Q: What does r2SCAN give for an O atom (bonded to 2 In and 1 Ga; 3.17 Å from the defect) at interstitial H (charge +1; as a hydroxyl; nearest metals Zn at 2.4 Å, Zn at 2.6 Å, In at 2.7 Å, In at 2.7 Å and In at 2.8 Å) in amorphous In-Ga-Zn-O (In:Ga:Zn = 2:2:1) (remark: such values missed their lab check; a learned potential made the glass)?
A: The C_Q(¹⁷O) is 4.45 MHz and the quadrupolar asymmetry is 0.81.

Q: What does ωB97X-D3(BJ) give for gaseous GeCp2⁻ (doublet, rearranged, anion of: bis(cyclopentadienyl)germanium)?
A: The zero-point energy correction is 4.500 eV.

Q: What does r2SCAN+rVV10 give for a C atom (in CH3; bonded to 3 H, and to Ir of the surface; one of 2 alike) of reacted GaMe3 (split into CH3Ga (on Ir) and 2 × CH3 (on Ir)) on adsorbate-free Ir(111) (areal coverage of 0.98 per square nanometer) (remark: other products may be lower)?
A: The carbon–hydrogen bond length is 1.09 Å, the distance from adsorbate C to the bonded surface Ir atom is 2.11 Å and the perpendicular height above the outermost heavy atom of the adsorbate-free substrate is 2.2 Å.

Q: What does transition-state theory on r2SCAN+rVV10 give for the reaction O-H* + MoO2Br2 → O-MoO2Br* + HBr on hydroxylated m-ZrO₂(1̄11) surface (4.5 bridging OH/nm²) (lateral cell area 1.33 nm², under 10 Pa of gas) (remark: this method missed its lab check on sticking probabilities; includes a rearrangement of the surface; the adsorbed molecule has a nearly broken bond; with estimated vibrations)?
A: The log10 of net reaction events per site per second at 150 °C, disregarding competing reactions is 4.2, the log10 of net reaction events per site per second at 250 °C, disregarding competing reactions is 4.1, the log10 of net reaction events per site per second at 350 °C, disregarding competing reactions is 4.1 and the log10 of net reaction events per site per second at 450 °C, disregarding competing reactions is 4.1.